Computed values

the aqueous oxidation of the Ge-Si bond of Ge(OH)3-SiH3 (a cluster model of SiGe) by peracetic acid with HF, 3 further explicit waters, etchant at 1 mol/L, its parts already together, multistep oxidation by ωB97M-V/SMD//B3LYP-D4 (remark: this method missed its lab check; no saddle was found, so a constrained structure stands in for it) => Gibbs energy of the fifth transition state relative to the separated reactants (Si-O forms, 25 °C) -23.4 kJ/mol, Gibbs energy of the seventh transition state relative to the separated reactants (Si-F breaks and H transfer, 25 °C) 16.6 kJ/mol
the aqueous cleavage of the Si-N bond of Si(NH2)3-N(SiH3)2 (a cluster model of silicon nitride) by HF with H3PO4, 3 further explicit waters, etchant at 1 mol/L, its parts already together, associative path by ωB97M-V/SMD//B3LYP-D4 (remark: this method missed its lab check; no saddle was found, so a constrained structure stands in for it) => Gibbs energy of the fifth transition state relative to the separated reactants (Si-O forms, 25 °C) -35.5 kJ/mol